Calculated properties

- tetragonal Mn₇Co [I4/mmm]: PBEsol DOS within ~0.2 eV of E_F 1.188 states/eV per atom, spin polarization around the Fermi energy 3.78 %, largest local magnetic moment (spin contribution) 1.713 μ_B
- orthorhombic W₂Ru₅Co [Amm2]: OFR2 (remark: doubtful: the average over energy may be far from the value at the Fermi level itself, and can even change the other way) DOS within ~0.2 eV of E_F 0.883 states/eV per atom
- ZrMo2SiC4 [P3m1]: HSE12s DOS within ~0.2 eV of E_F 0.253 states/eV per atom
- AsSe [P63/mmc], at 4.5 GPa: HSE06+D3(BJ) (remark: doubtful) DOS within ~0.2 eV of E_F 0.655 states/eV per atom
- hexagonal Ti₂PtCuAl₂ [P6̄m2], -1.6% uniaxial strain along [1-100]: OFR2 DOS within ~0.2 eV of E_F 0.875 states/eV per atom
- rhombohedral Nb₆V [R3̄]: TM DOS within ~0.2 eV of E_F 1.510 states/eV per atom
- tetragonal Al₂CoCu₂ [I4/mmm]: MS-PBEl DOS within ~0.2 eV of E_F 0.266 states/eV per atom, spin polarization around the Fermi energy 24.04 %, largest local magnetic moment (spin contribution) 0.653 μ_B
- hexagonal BaZrAs₂ [P6₃/mmc]: LDA DOS within ~0.2 eV of E_F 0.212 states/eV per atom
- trigonal Rb₂AlF₆ [P3̄m1], at 15 GPa: LDA DOS within ~0.2 eV of E_F 1.349 states/eV per atom
- Zr6InBi [Pm-3]: HSE06 DOS within ~0.2 eV of E_F 0.938 states/eV per atom
- WGe2 [I4/mmm]: LDA DOS within ~0.2 eV of E_F 0.290 states/eV per atom, average band velocity magnitude at E_F 4.621 10⁵ m/s
- tetragonal YAu₂GaAl [P4/nmm]: LDA DOS within ~0.2 eV of E_F 0.490 states/eV per atom